DFT results

| crystal | symmetry | system | method | remark | result |
|---|---|---|---|---|---|
| Mo2C | Pbcn | cleavage on the (100) plane, ζ-Fe2N-type structure, axes a < c < b, a cut that shares one atomic plane's atoms between the two sides, with C outermost on both sides | RPBE on rescaled r2SCAN geometries | not checked against measurements; this cut was chosen for its relaxed work, and a flat one may break fewer bonds | ideal work of separation W_sep to create two unrelaxed surfaces 6.32 J/m²; maximum traction under rigid separation (estimated at the r2SCAN peak-traction opening) 45.7 GPa |
| scandium mononitride (ScN) | #225 | cleavage fracture on (211) planes, cut between atomic planes 0.92 Å apart, with Sc and N outermost on both sides | r2SCAN meta-GGA | not checked against measurements | ideal work of separation W_sep to create two unrelaxed surfaces 9.30 J/m²; σ_max of the rigid traction–separation curve 53.9 GPa; opening displacement at peak traction 0.71 Å; unrelaxed cleavage energy per broken bond 1.80 eV |